Calculated properties

an adatom of Re on free-standing monolayer 2H-WSe2 / rev-vdW-DF2 / favored charge state with the Fermi energy at the gap centre 0.00 e